| compound | symmetry | case | functional | remark | result |
|---|---|---|---|---|---|
| W | Im-3m | Cu on W's site at the 1/2⟨111⟩ edge dislocation, Burgers vector 1/2⟨111⟩, line along ⟨112⟩, glide plane (110), one defect per 7.7 Å of line | PBEsol | the same calculation in r2SCAN missed its lab check | E_b to the dislocation, positive if attractive 1.46 eV |
| the gas-phase ion-pair formation e⁻ + WO2Et2 → WO2Et⁻ (rearranged) + C2H5⁺ + e⁻ | - | - | PBE0-D3(BJ)//ωB97X-D3(BJ) | not checked against measurements | thermodynamic energy threshold E_thr at 0 K 8.37 eV |
| gas-phase reaction Hf(CH3O)(MeCp)2(CH3) + Si(NH2)4 → Hf(CH3O)(MeCp)2(NH2) + Si(CH3)(NH2)3 | - | second reactant: a molecular model of an amino group; surface modeled: silicon nitride | transition-state theory with Eckart tunneling on r²SCAN-D4//ωB97X-D3(BJ) | not checked against measurements; another of the model's groups binds in the highest saddle, which may lie too low; part of the path wasn't followed, so the barrier may be higher | log₁₀ of the second-order rate constant (cm³ molecule⁻¹ s⁻¹) in the infinite-pressure limit at 100 °C -32.1; log₁₀ of the second-order rate constant (cm³ molecule⁻¹ s⁻¹) in the infinite-pressure limit at 200 °C -28.9; log₁₀ of the second-order rate constant (cm³ molecule⁻¹ s⁻¹) in the infinite-pressure limit at 300 °C -26.8; log₁₀ of the second-order rate constant (cm³ molecule⁻¹ s⁻¹) in the infinite-pressure limit at 400 °C -25.3 |
| single Pt atom adsorbed on a suspended 2H-MoS2 monolayer | - | - | dielectric-dependent range-separated hybrid r²SCAN | a charge is only barely stable | q at E_F = E_VBM + E_g/2 0.00 e; maximum stable charge state 1 e; q_min (stable charge states) -1 e |
| Si3Ge (P-4m2) with C on 6.25% of the Ge sites (7.5×10²⁰ cm⁻³) | - | ordered alloy, periodic array of neutral dopants, at the undoped r2SCAN lattice, no spin-orbit coupling | r²SCAN | not checked against measurements | Ω_cell × rms electron–dopant matrix element M_kk′ for k and k′ 0.57 Å⁻¹ apart at 0.21 eV from the band edge 12 eV Å³ |
| HfO2:Ca (6.25 cat%) in the monoclinic P21/c phase with compensating V_O on 3.12% of sites | - | film constrained in plane to the (001) net of the polar phase, biaxially strained by +2%, own lowest-energy orientation, alloy modeled by one Hf30Ca2O62 SQS | r²SCAN+rVV10 | - | density 9.612 g/cc; effective infrared-active mode frequency 339 cm^-1 |
| solid LaCl3 | P63/m | etch reaction LaCl3(s) + 2 CH4(g) → LaCl(CH3)2(g) + 2 HCl(g) | ωB97M-V//r²SCAN+rVV10 | only r2SCAN+rVV10 has a lab check's verdict | overall reaction energy, normalized per atom removed 9.33 eV |
| gas-phase abstraction Ni(dmap)2 + OH → Ni(CH3N(CH3)CH2CH(CH2)O)(dmap) + H2O | - | dmap: 1-dimethylamino-2-propoxide | ωB97M-V//ωB97X-D3(BJ) | - | Eckart tunnelling factor κ at 100 °C for the highest TS 1; Eckart tunnelling factor κ at 200 °C for the highest TS 1; Eckart tunnelling factor κ at 300 °C for the highest TS 1; Eckart tunnelling factor κ at 400 °C for the highest TS 1 |
| zinc-blende GaP | F-43m | interstitial P, charge 0, spin 1/2, about Cs symmetry, nucleus: P with 4 Ga at 2.32 to 2.36 Å, 3.79 Å from the atom with the most spin, mean of 2 alike | PBEsol on HSE06 geometries | - | spin density integrated over the atom's Voronoi cell 0.017 electrons |
| stepped Mo(321) with one Mo atom at a depth of 2.3 Å replaced by N | - | structural relaxation displaces nitrogen from the site | BEEF-vdW on rescaled rev-vdW-DF2 geometries | the same calculation in rev-vdW-DF2 missed its lab check on pure metals; a host atom moved far off its site | E_form(N_Mo) with respect to NH3(g) − 3/2 H2(g) and solid Mo 1.39 eV; segregation energy relative to the equivalent site 4.0 Å below the surface (negative if this site is favored) -1.20 eV |
| clean TiN(100) vs. amorphous Si3N4 (4.3 NH2/nm², 4.3 NH/nm²) | - | initial uptake of MoF6 after the inhibitor butanethiol (100 Pa; a full layer wherever it stays), at 10 Pa precursor | transition-state theory on optB88-vdW//r²SCAN+rVV10 (no better than guessing on published processes) | r2SCAN+rVV10 missed its lab check on sticking probabilities; first steps on ideal surfaces, not a film's selectivity; one patch of a glass that a learned potential made; the slab has a lower form; this approach missed its lab check on selectivity; uptake on TiN(100) is rough | lg of the uptake rate on TiN(100) relative to that on Si3N4, at 250 °C -13.3; lg of the uptake rate on TiN(100) relative to that on Si3N4, at 400 °C -9.8 |
| F occupying the oxygen site in amorphous 1:3:6 In-Ga-Zn oxide | - | O site whose first coordination shell was Zn, Zn, Ga and In at 1.92, 1.97, 2.03 and 2.23 Å, respectively | DD-PBE0 | a learned potential made the glass; not checked against measurements; one site in one model; a lower form of another sort isn't counted | reaction energy for filling the oxygen vacancy with ½F2 (charge state 0 → +1, Fermi level at the CBM, negative if favorable) -3.67 eV |
| gaseous RhF | - | name: rhodium monofluoride | r²SCAN-D4//ωB97X-D3(BJ) | not checked against measurements; an electronic state is unsure | IP_vert 9.09 eV; first adiabatic ionization energy 9.01 eV; electron affinity (vertical) 1.38 eV |
| H–Ge(111) (one Ge–H bond per surface Ge) | - | band of the bend of GeH bonded to three Ge (18 modes per cell), slab model with a cell area of 1.2 nm² | rev-vdW-DF2 | not checked against measurements | out-of-plane IR intensity per cell 0.0 km/mol |
| zircon-type hafnium orthosilicate | - | defect pair of a fluorine substitutional on oxygen and an oxygen vacancy, charge +1, atom: Si with 2 O at 1.65 Å and 1 F at 1.79 Å, 1.3 Å from the defect | r²SCAN | - | ground-state partial charge on silicon from Bader analysis 1.84 e; Si Bader charge variation ΔQ with respect to the perfect lattice -1.35 e |
| F-covered α-cristobalite SiO2(101) (4.9 F atoms/nm²) | - | recoil ejection of O from the surface, kick 50° from the outward normal at a random open azimuth to the O atom, which has 2 O-Si bonds to the surface and lies 1.42 Å below the highest atom, 1.63 nm² cell at 0 K | r²SCAN | - | mean length of its O-Si bonds to the surface (before the kick) 1.61 Å; net atomic charge from Bader analysis of the O atom about to be kicked -1.61 e; pre-recoil average Bader net charge of the silicon atoms bonded to it 3.24 e |
| diamond cubic Si | Fd-3m | Al on Si's site next to In on Si's site, charge -1, spin 1/2, about C3v symmetry, nucleus: Si with 4 Si at 2.35 to 2.36 Å, 5.81 Å from the atom with the most spin, mean of 3 alike | HSE06 | the isotropic part lacks core polarization | weakest principal silicon-29 hyperfine coupling -7.32 MHz; median-magnitude eigenvalue of A(²⁹Si) -7.60 MHz; ²⁹Si HF tensor principal value A_ii (largest in magnitude) -12.2 MHz |
| Sr3Ag2 | R-3, rhombohedral | r2SCAN-relaxed structure | PBEsol + Boltzmann transport with a constant relaxation time | the same calculation in r2SCAN missed its lab check on Hall coefficients for a constant mean free path | ordinary Hall coefficient for B ∥ a and ω_cτ ≪ 1 at 295 K (R_H < 0 for electrons) -2.72 ×10⁻¹⁰ m³/C; ordinary Hall coefficient R_0 in the low-field limit (T = 295 K, H ∥ c, negative for electrons) -0.719 ×10⁻¹⁰ m³/C; directionally averaged low-field Hall coefficient R_0 at T = 295 K -2.05 ×10⁻¹⁰ m³/C |
| amorphous oxide with a metal composition of In:Ga:Zn = 1:2:1 | - | O atom (bonded to 2 In, 1 Ga and 1 Zn at 1.90 to 2.47 Å), pristine, quenched model 3 | r²SCAN with semicore states | such values missed their lab check; a learned potential made the glass | ¹⁷O quadrupole coupling C_Q (eQV_zz/h) 2.37 MHz |
| reaction Ru(chd)(CO)3* → Ru(chd)(CO)2* + CO* on Ru(0001) precovered with 1.3 chd per nm² | - | 1.59 nm² cell, chd: 1,3-cyclohexadiene | optB88-vdW//rev-vdW-DF2 | the same calculation in rev-vdW-DF2 missed its lab check on clean surfaces' barriers; the search may have missed a lower arrangement of the layer | activation barrier relative to the adsorbed reactant 0.23 eV; apparent activation energy relative to the gas-phase reactant -3.22 eV; coverage-induced shift of the transition-state energy from its clean-surface value, both relative to the gas phase 0.12 eV |
| F_O defect in amorphous InGaZnO4 | - | mean over 11 sites with 1 In + 1 Ga + 1 Zn around the defect's anion, Fermi level at the conduction band minimum, against ½F2 and ½O2 | HSE06 | a learned potential made the glass; not checked against measurements; some sites trap no further electrons | energy of formation for charge state +1 -0.87 eV |
| bare Cu(111) | - | full inhibitor layer of chlorotrimethylsilane (bound by SiMe3Cl → SiC3H9* + Cl*), 1.48 nm² cell, 2.0 molecules per nm² | RPBE//r²SCAN+rVV10 | r2SCAN+rVV10 missed its lab check on layers' densities and losses; this layer may not form | average energy change of the reaction per molecule 0.87 eV; reaction energy for refilling the vacancy left by the most weakly bound molecule 0.94 eV |
| amorphous HfO2 sandwiched between TiN(001) electrodes with 5.2 additional O atoms/nm² | - | O atom (bonded to 1 Ti at 1.80 Å and 2 Hf at 2.10 to 2.50 Å; 2.8 Å from the defect's centre; 1.9 Å into the amorphous HfO2 from the electrode's outer plane) at O on N's site (in the electrode's outer plane) in a stack | LAK ΔSCF on r²SCAN geometries | atoms' shifts narrowly missed their lab check; one small model of the interface; the stack has a lower, rebuilt form | defect-induced shift in the O 1s binding energy of the same atom 0.04 eV |
| 3C-carborundum | - | indium substitutional on silicon, q = -1 | r²SCAN | - | In off-centering distance d_off 0.00 Å |